{"compound": "monoclinic GeSi15", "space_group": "No. 8", "system": "P dopant on a Si site (site 3 of 15), 1 in 45", "method": "DFT-r2SCAN", "lattice parameter a [Å]": 17.56, "unit-cell parameter b [Å]": 3.889, "lattice constant c [Å]": 12.65, "doped-site bond distance d_avg, averaged over the 4 nearest neighbours [Å]": 2.385, "relative change in volume per atom [%]": -0.362}
{"compound": "monoclinic WTaS2Te2", "space_group": "No. 8", "system": "isolated sheet, 1 layer", "method": "r2SCAN+rVV10", "remark": "doubtful: it includes the strain energy of another functional's geometry", "ΔEf [eV per atom]": -0.5}
{"compound": "triclinic Al5GaInAs7", "space_group": "No. 1", "system": "neutral interstitial As, 28-atom cell", "method": "DFT-PBE", "displacement d_max of the most displaced host atom [Å]": 2.095}
{"compound": "rhombohedral GeBi2Se2Te2", "space_group": "No. 160", "system": "neutral Bi vacancy (site 1 of 2), 28-atom cell", "method": "rev-vdW-DF2", "remark": "doubtful", "net magnetic moment of the simulation cell (spin only) [μ_B]": 0.160, "highest spin moment of any atom [μ_B]": 0.022}